Relaxed structures from a DFT study of Si on Sb's site at the Al core of the 30° Shockley partial in AlSb (F-43m)

They can include metastable forms and reference structures, such as a clean host or a free molecule. Learned potentials proposed many of the starting structures, and made any amorphous part.

The defect in the dipole's cell (Al288Sb287Si, charge -1), relaxed in r2SCAN:
576
Lattice="23.3494 -21.4254 1.0394 22.1577 21.4254 -0.9375 0 0 17.4789" pbc="T T T"
Sb 13.612 10.254 -0.399
Al 16.156 11.135 -0.262
Al 31.31 11.114 -0.311
Sb 18.733 6.685 -0.211
Sb 26.327 6.669 -0.173
Al 28.854 7.545 -0.217
Al 21.266 7.563 -0.175
Sb 21.234 10.238 -0.19
Sb 28.797 10.219 -0.24
Al 23.762 11.119 -0.184
Sb 16.183 13.817 -0.233
Al 18.724 14.701 -0.156
Al 26.279 14.683 -0.178
Sb 23.876 3.107 -0.09
Al 18.803 4.013 -0.139
Al 26.394 3.997 -0.113
Sb 23.758 13.796 -0.146
Sb 18.791 17.377 -0.063
Sb 26.301 17.36 -0.096
Al 24.003 0.436 0.042
Al 16.573 0.457 0.047
Al 21.33 18.283 -0.037
Sb 14.118 -0.49 0.136
Al 14.14 -3.174 0.301
Al 29.27 -3.11 0.254
Sb 31.91 -7.556 0.422
Sb 34.463 -3.902 0.417
Al 11.685 -6.877 0.504
Al 34.443 -6.605 0.525
Sb 11.711 -4.244 0.508
Sb 9.139 -7.649 0.646
Al 6.646 -3.155 0.772
Al 37.023 -3.05 0.911
Sb 6.698 -0.46 0.932
Al 4.25 0.485 1.044
Sb 44.898 -0.461 1.166
Al 42.397 0.45 1.232
Sb 4.608 3.143 1.32
Sb 37.184 -0.391 1.365
Al 7.175 4.013 1.394
Sb 7.236 6.693 1.495
Al 37.558 4.097 1.615
Sb 37.58 6.754 1.696
Al 9.788 7.552 1.701
Sb 12.44 3.075 1.826
Sb 35.052 3.295 1.847
Sb 32.574 10.233 1.84
Al 12.344 11.178 1.761
Sb 14.912 6.685 1.868
Sb 30.139 6.687 1.949
Sb 17.432 10.248 1.936
Sb 10.437 -0.672 1.997
Al 14.969 4.007 1.952
Al 30.171 4.015 2.021
Sb 22.532 6.672 2.018
Al 17.451 7.571 1.96
Al 25.058 7.552 2.01
Al 32.69 7.551 1.977
Sb 25.02 10.227 1.997
Al 19.968 11.13 1.993
Al 27.543 11.104 1.957
Sb 19.98 13.807 2.032
Sb 27.525 13.779 1.988
Al 22.51 14.697 2.05
Sb 32.743 -0.441 2.122
Sb 20.078 3.115 2.069
Sb 27.662 3.111 2.073
Al 22.602 3.999 2.082
Sb 22.561 17.374 2.142
Al 25.085 18.279 2.117
Sb 25.306 -0.456 2.221
Al 20.238 0.446 2.244
Al 27.818 0.441 2.184
Sb 17.731 -0.451 2.292
Al 12.821 0.447 2.253
Sb 20.396 -18.295 2.396
Al 22.914 -17.39 2.358
Sb 22.985 -14.714 2.442
Al 22.985 -6.689 2.45
Sb 22.928 -4.015 2.376
Al 17.875 -3.125 2.405
Al 25.45 -3.126 2.381
Al 17.933 -13.812 2.515
Al 25.512 -13.823 2.452
Sb 17.967 -11.14 2.537
Sb 25.543 -11.145 2.483
Al 20.481 -10.253 2.485
Al 28.074 -10.257 2.53
Sb 20.466 -7.578 2.467
Sb 28.071 -7.579 2.501
Sb 15.376 -4.035 2.5
Sb 30.566 -4.004 2.48
Al 33.091 -3.061 2.533
Al 15.415 -6.713 2.553
Al 30.604 -6.68 2.582
Al 10.4 -3.288 2.62
Al 35.049 0.752 2.621
Sb 33.165 -11.176 2.69
Al 12.925 -10.303 2.693
Sb 12.92 -7.634 2.713
Sb 35.715 -7.55 2.741
Al 7.88 -6.765 2.843
Sb 7.887 -4.098 2.905
Al 38.265 -6.692 2.98
Al 8.163 0.456 3.001
Sb 38.322 -4.013 3.07
Al 40.885 -3.137 3.17
Sb 3.081 -0.462 3.237
Al 0.587 0.458 3.3
Sb 41.144 -0.468 3.397
Al 38.646 0.416 3.501
Sb 8.501 3.084 3.563
Sb 38.789 3.113 3.75
Al 11.078 3.914 3.943
Sb 11.074 6.619 3.916
Al 36.155 7.539 3.871
Al 33.866 4.395 4.004
Si 33.825 6.817 3.991
Al 13.61 7.557 4.029
Sb 13.612 10.252 3.972
Al 31.331 11.124 4.035
Al 28.855 7.549 4.129
Sb 28.81 10.228 4.126
Al 16.153 11.141 4.109
Sb 16.173 13.825 4.14
Sb 16.256 3.114 4.178
Sb 31.471 3.141 4.178
Al 18.793 4.002 4.235
Al 26.392 3.998 4.249
Sb 18.727 6.677 4.16
Sb 26.329 6.672 4.19
Al 21.26 7.56 4.196
Sb 21.234 10.236 4.179
Al 23.763 11.122 4.185
Sb 23.77 13.801 4.222
Al 18.715 14.702 4.219
Al 26.294 14.691 4.189
Al 31.534 0.45 4.33
Sb 23.877 3.109 4.275
Sb 18.771 17.379 4.318
Sb 26.343 17.374 4.27
Al 21.308 18.282 4.339
Sb 21.536 -0.455 4.417
Sb 29.035 -0.446 4.413
Al 16.408 0.449 4.445
Al 24.041 0.439 4.396
Sb 24.162 -18.289 4.537
Al 19.132 -17.397 4.597
Al 26.698 -17.385 4.552
Sb 26.777 -14.708 4.641
Al 21.717 -13.824 4.634
Sb 24.257 -7.578 4.643
Sb 19.146 -4.025 4.585
Sb 26.734 -4.016 4.589
Al 21.656 -3.128 4.552
Al 29.26 -3.108 4.63
Sb 13.879 -0.47 4.563
Sb 19.202 -14.718 4.674
Al 29.316 -13.821 4.709
Sb 21.745 -11.145 4.667
Sb 29.357 -11.138 4.729
Al 16.689 -10.279 4.731
Al 24.268 -10.255 4.664
Sb 16.689 -7.602 4.72
Al 19.197 -6.7 4.653
Al 26.785 -6.691 4.671
Al 14.098 -3.142 4.674
Sb 14.198 -11.21 4.829
Al 31.898 -10.246 4.849
Sb 31.916 -7.552 4.791
Sb 34.483 -3.899 4.781
Al 11.626 -6.702 4.878
Al 34.45 -6.603 4.89
Sb 11.59 -4.001 4.892
Sb 9.132 -7.628 5.012
Al 6.712 -3.16 5.137
Sb 6.976 -0.475 5.242
Al 35.112 0.749 5.232
Al 37.065 -3.084 5.259
Al 4.447 0.454 5.375
Sb 44.818 -0.461 5.56
Al 42.319 0.453 5.637
Sb 37.423 -0.46 5.713
Sb 4.638 3.128 5.679
Al 7.194 4.004 5.744
Sb 7.247 6.687 5.852
Al 37.585 4.097 5.958
Sb 37.591 6.755 5.992
Al 32.687 7.558 6.025
Sb 35.09 3.271 6.093
Al 9.794 7.552 6.064
Al 12.343 11.18 6.13
Sb 12.399 3.049 6.219
Sb 14.899 6.667 6.243
Sb 32.573 10.236 6.201
Al 14.946 3.982 6.331
Al 30.159 4.022 6.325
Sb 30.143 6.694 6.295
Al 17.441 7.56 6.33
Sb 17.428 10.24 6.303
Al 27.543 11.1 6.317
Sb 20.084 3.115 6.436
Sb 27.653 3.113 6.439
Sb 22.534 6.672 6.386
Al 25.059 7.551 6.373
Sb 25.019 10.225 6.365
Al 19.965 11.124 6.361
Sb 19.983 13.802 6.396
Sb 27.519 13.773 6.362
Al 22.513 14.695 6.414
Sb 32.966 -0.38 6.473
Al 22.607 3.999 6.45
Sb 22.569 17.373 6.499
Al 25.094 18.284 6.471
Sb 17.76 -0.457 6.593
Sb 25.274 -0.459 6.611
Al 20.26 0.446 6.576
Al 27.775 0.443 6.58
Al 22.901 -17.389 6.731
Sb 20.378 -18.294 6.768
Sb 22.979 -14.712 6.812
Al 25.506 -13.815 6.824
Sb 20.464 -7.577 6.842
Al 22.983 -6.69 6.822
Sb 15.378 -4.042 6.84
Sb 22.924 -4.017 6.752
Sb 30.591 -3.982 6.844
Al 17.877 -3.13 6.758
Al 25.444 -3.128 6.754
Al 12.665 0.428 6.806
Al 17.942 -13.809 6.866
Sb 17.97 -11.137 6.906
Sb 25.544 -11.137 6.852
Al 20.483 -10.252 6.856
Al 28.077 -10.249 6.902
Sb 28.081 -7.568 6.87
Al 15.42 -6.719 6.903
Al 30.616 -6.664 6.949
Al 33.123 -3.027 6.888
Al 12.925 -10.307 6.994
Sb 12.923 -7.64 7.004
Sb 33.167 -11.176 7.057
Sb 35.711 -7.549 7.113
Al 7.874 -6.776 7.219
Al 10.374 -3.283 7.195
Sb 7.865 -4.112 7.313
Al 38.259 -6.689 7.362
Sb 38.305 -4.009 7.467
Sb 3.125 -0.454 7.529
Al 40.866 -3.129 7.553
Al 0.626 0.459 7.615
Al 8.003 0.484 7.558
Sb 10.37 -0.665 7.811
Sb 41.055 -0.453 7.82
Al 38.548 0.482 7.96
Sb 8.462 3.114 7.954
Sb 38.777 3.153 8.131
Al 36.351 7.598 8.214
Al 11.055 3.929 8.326
Al 33.879 4.07 8.331
Sb 11.065 6.629 8.29
Sb 33.836 6.737 8.307
Sb 13.612 10.253 8.34
Al 13.605 7.559 8.399
Al 31.311 11.112 8.387
Sb 16.277 3.114 8.545
Sb 31.397 3.143 8.526
Sb 18.733 6.685 8.529
Al 28.856 7.544 8.478
Sb 21.234 10.238 8.549
Sb 28.799 10.218 8.494
Al 16.156 11.134 8.477
Sb 16.183 13.816 8.505
Al 31.61 0.484 8.613
Sb 23.875 3.108 8.648
Al 18.803 4.013 8.601
Al 26.393 3.998 8.618
Sb 26.329 6.67 8.556
Al 21.265 7.563 8.564
Al 23.762 11.12 8.553
Sb 23.758 13.796 8.593
Al 18.725 14.7 8.584
Al 26.279 14.683 8.558
Sb 26.3 17.361 8.643
Sb 29.101 -0.445 8.745
Sb 18.792 17.376 8.676
Al 21.331 18.283 8.703
Sb 21.49 -0.452 8.798
Al 24.003 0.436 8.779
Al 16.573 0.456 8.786
Sb 24.172 -18.289 8.896
Al 26.708 -17.388 8.907
Al 21.645 -3.124 8.922
Sb 14.118 -0.49 8.875
Al 19.135 -17.392 8.974
Sb 19.196 -14.714 9.038
Sb 26.781 -14.711 9
Al 21.715 -13.823 9.004
Sb 21.748 -11.145 9.036
Al 24.271 -10.254 9.035
Sb 24.262 -7.577 9.012
Al 19.189 -6.692 9.024
Al 26.791 -6.687 9.039
Sb 19.131 -4.016 8.957
Sb 26.742 -4.012 8.955
Al 14.14 -3.174 9.038
Al 29.271 -3.11 8.992
Al 29.322 -13.833 9.072
Sb 29.358 -11.147 9.096
Al 16.695 -10.263 9.098
Sb 16.676 -7.587 9.092
Sb 14.183 -11.149 9.188
Al 31.897 -10.251 9.217
Sb 31.911 -7.556 9.161
Al 11.685 -6.877 9.236
Sb 11.711 -4.244 9.247
Sb 34.464 -3.904 9.155
Al 34.443 -6.606 9.263
Sb 9.139 -7.651 9.376
Al 6.646 -3.155 9.512
Al 37.025 -3.059 9.65
Sb 6.698 -0.46 9.672
Al 4.249 0.485 9.784
Sb 44.9 -0.461 9.905
Al 42.399 0.449 9.97
Sb 37.193 -0.401 10.104
Sb 4.607 3.143 10.059
Al 7.175 4.013 10.134
Sb 7.235 6.693 10.235
Al 37.575 4.08 10.354
Sb 37.611 6.742 10.391
Al 9.787 7.552 10.441
Sb 35.067 3.261 10.542
Al 32.601 7.607 10.519
Al 12.343 11.177 10.501
Sb 12.44 3.074 10.566
Sb 14.912 6.685 10.608
Sb 32.569 10.27 10.565
Sb 10.437 -0.673 10.737
Al 14.969 4.006 10.692
Al 30.169 4.003 10.737
Sb 30.102 6.678 10.673
Al 17.451 7.57 10.7
Al 25.062 7.553 10.742
Sb 17.432 10.248 10.676
Sb 25.02 10.227 10.734
Al 19.968 11.129 10.732
Al 27.542 11.105 10.686
Sb 27.525 13.779 10.725
Sb 20.079 3.116 10.808
Sb 27.659 3.11 10.809
Al 22.604 3.999 10.821
Sb 22.535 6.672 10.756
Sb 19.98 13.807 10.772
Al 22.51 14.696 10.789
Sb 32.74 -0.448 10.858
Al 27.816 0.439 10.92
Sb 22.561 17.374 10.882
Al 25.086 18.279 10.856
Sb 17.731 -0.45 11.031
Sb 25.304 -0.457 10.959
Al 12.821 0.446 10.993
Al 20.239 0.447 10.983
Sb 20.397 -18.296 11.132
Al 22.915 -17.39 11.097
Sb 22.928 -4.015 11.115
Al 17.876 -3.125 11.143
Al 25.45 -3.127 11.12
Sb 22.984 -14.714 11.178
Al 17.962 -13.81 11.243
Al 25.511 -13.824 11.19
Sb 25.542 -11.146 11.222
Al 20.485 -10.252 11.223
Sb 20.467 -7.577 11.205
Sb 28.07 -7.58 11.239
Al 22.986 -6.689 11.188
Sb 15.376 -4.035 11.239
Sb 30.564 -4.007 11.219
Sb 17.97 -11.137 11.271
Al 28.074 -10.258 11.27
Al 15.417 -6.712 11.289
Al 30.603 -6.683 11.321
Al 33.091 -3.069 11.271
Sb 33.164 -11.176 11.429
Al 12.937 -10.3 11.408
Sb 12.92 -7.633 11.449
Al 10.401 -3.289 11.359
Al 35.055 0.726 11.358
Sb 35.715 -7.552 11.481
Al 7.881 -6.77 11.575
Sb 7.888 -4.101 11.643
Al 38.266 -6.696 11.72
Al 8.163 0.455 11.742
Sb 38.324 -4.018 11.81
Al 40.887 -3.14 11.909
Sb 3.081 -0.462 11.977
Al 0.588 0.458 12.04
Sb 41.151 -0.472 12.136
Al 38.652 0.404 12.241
Sb 8.5 3.083 12.302
Sb 38.8 3.103 12.489
Al 36.364 7.603 12.602
Al 11.077 3.913 12.683
Al 33.874 4.181 12.744
Sb 11.074 6.618 12.656
Sb 33.824 6.819 12.734
Sb 13.612 10.252 12.711
Al 13.609 7.556 12.769
Al 16.153 11.14 12.849
Al 31.318 11.127 12.774
Sb 16.257 3.114 12.918
Sb 31.428 3.11 12.916
Sb 18.729 6.678 12.9
Sb 26.327 6.671 12.928
Al 21.264 7.56 12.935
Al 28.846 7.56 12.867
Sb 21.235 10.236 12.918
Sb 28.802 10.234 12.865
Al 23.764 11.121 12.924
Sb 16.173 13.823 12.881
Al 26.294 14.69 12.928
Sb 23.879 3.11 13.015
Al 18.794 4.002 12.975
Al 26.395 3.997 12.989
Sb 23.77 13.8 12.961
Al 18.715 14.701 12.959
Sb 26.344 17.372 13.009
Al 24.042 0.44 13.136
Al 31.524 0.417 13.07
Sb 18.772 17.377 13.059
Al 21.308 18.281 13.079
Sb 21.537 -0.453 13.156
Sb 29.022 -0.457 13.152
Al 16.408 0.449 13.184
Sb 24.162 -18.289 13.277
Al 19.142 -17.399 13.336
Al 26.698 -17.385 13.292
Sb 19.149 -4.02 13.325
Sb 26.73 -4.021 13.328
Al 21.659 -3.125 13.291
Sb 13.879 -0.471 13.302
Sb 19.207 -14.72 13.413
Sb 26.775 -14.708 13.38
Al 21.723 -13.824 13.374
Al 29.315 -13.822 13.449
Sb 21.745 -11.146 13.406
Al 24.268 -10.256 13.403
Sb 24.256 -7.58 13.383
Al 19.205 -6.694 13.393
Al 26.784 -6.695 13.41
Al 14.098 -3.143 13.413
Al 29.256 -3.118 13.37
Sb 29.356 -11.139 13.468
Al 16.714 -10.261 13.47
Sb 16.694 -7.589 13.459
Sb 31.915 -7.554 13.53
Sb 34.483 -3.902 13.521
Sb 14.21 -11.164 13.567
Al 31.897 -10.248 13.588
Al 11.628 -6.705 13.617
Al 34.45 -6.606 13.63
Sb 11.591 -4.004 13.631
Sb 9.132 -7.627 13.75
Al 6.713 -3.164 13.876
Al 37.067 -3.092 13.999
Sb 6.977 -0.478 13.982
Al 35.116 0.725 13.973
Al 4.447 0.453 14.115
Sb 44.82 -0.461 14.3
Al 42.321 0.452 14.378
Sb 4.638 3.127 14.419
Sb 37.431 -0.469 14.454
Al 7.194 4.004 14.483
Sb 7.246 6.687 14.592
Al 37.603 4.082 14.696
Sb 37.622 6.743 14.77
Al 9.793 7.552 14.803
Sb 35.114 3.238 14.878
Al 12.343 11.18 14.87
Sb 12.399 3.048 14.958
Sb 14.9 6.666 14.982
Al 32.594 7.618 14.968
Sb 17.429 10.24 15.042
Sb 32.566 10.279 14.956
Al 14.946 3.982 15.071
Al 30.158 4.008 15.088
Sb 22.538 6.672 15.126
Sb 30.095 6.683 15.051
Al 17.442 7.56 15.069
Al 25.064 7.551 15.118
Sb 25.018 10.225 15.105
Al 19.966 11.124 15.101
Al 27.54 11.101 15.065
Sb 19.983 13.801 15.136
Sb 27.52 13.774 15.103
Sb 32.962 -0.386 15.214
Sb 20.085 3.116 15.175
Sb 27.65 3.11 15.182
Al 22.609 3.999 15.191
Al 22.513 14.695 15.154
Sb 22.569 17.373 15.239
Al 25.094 18.283 15.21
Sb 17.761 -0.456 15.333
Al 20.261 0.447 15.316
Al 27.773 0.438 15.324
Sb 25.272 -0.46 15.351
Sb 20.38 -18.294 15.51
Al 22.902 -17.389 15.472
Sb 22.924 -4.017 15.492
Al 17.878 -3.129 15.498
Al 25.444 -3.129 15.494
Al 12.665 0.428 15.545
Sb 22.978 -14.712 15.555
Al 17.969 -13.807 15.615
Al 25.505 -13.815 15.564
Sb 17.972 -11.135 15.65
Sb 25.543 -11.138 15.592
Al 20.486 -10.251 15.598
Al 28.077 -10.25 15.642
Sb 20.465 -7.576 15.582
Sb 28.08 -7.57 15.61
Al 15.423 -6.717 15.646
Al 22.984 -6.69 15.563
Sb 15.378 -4.041 15.58
Sb 30.589 -3.985 15.584
Al 33.122 -3.034 15.629
Sb 12.923 -7.638 15.746
Al 30.615 -6.667 15.689
Sb 33.166 -11.177 15.797
Al 12.936 -10.303 15.757
Sb 35.711 -7.549 15.854
Al 10.375 -3.285 15.934
Al 7.875 -6.78 15.964
Al 38.259 -6.689 16.103
Sb 7.866 -4.116 16.053
Sb 38.304 -4.009 16.21
Al 40.865 -3.129 16.293
Sb 3.126 -0.455 16.269
Al 8.003 0.484 16.297
Al 0.626 0.459 16.355
Sb 10.37 -0.665 16.549
Sb 41.055 -0.453 16.56
Al 38.548 0.482 16.705
Sb 8.462 3.114 16.693
Sb 38.778 3.154 16.88
Sb 11.065 6.629 17.029
Al 36.352 7.598 16.983
Al 11.055 3.929 17.065
Al 33.88 4.071 17.103
Sb 33.839 6.739 17.136
Al 13.605 7.559 17.138
Sb 16.277 3.115 17.284
Sb 31.399 3.143 17.283
Al 31.61 0.484 17.358
Sb 21.49 -0.452 17.538
Sb 29.101 -0.445 17.486
Sb 24.173 -18.289 17.637
Al 26.708 -17.388 17.647
Al 19.136 -17.391 17.716
Sb 26.781 -14.711 17.74
Al 21.715 -13.823 17.75
Sb 19.131 -4.016 17.697
Sb 26.741 -4.012 17.695
Al 21.644 -3.124 17.663
Sb 19.196 -14.714 17.796
Al 29.322 -13.833 17.811
Sb 21.748 -11.145 17.778
Sb 29.358 -11.147 17.836
Al 16.695 -10.263 17.844
Al 24.27 -10.254 17.775
Sb 16.677 -7.587 17.834
Sb 24.262 -7.577 17.752
Al 19.189 -6.692 17.765
Al 26.79 -6.688 17.779
Sb 14.183 -11.149 17.946
Al 31.897 -10.251 17.957
